The (110) surface of ZnNiMnF6 [P42nm] was studied in r2SCAN+U, where its E$_{surf}$ equals 0.6 J m-2. Within r²SCAN, the (101) face of Cu$_4$Ge$_{11}$Te$_{13}$ [Cm] is found to have an E$_{surf}$ of 0.2 J m-2. Within r²SCAN, the (001) surface of TaNb2B2 [P4/mbm] is found to have an E$_{surf}$ of 3.6 J m-2. Within r²SCAN, the (001) face of Ca$_3$Pr$_5$Zn$_4$ [P4/mmm] is found to have an E$_{surf}$ of 0.5 J m-2.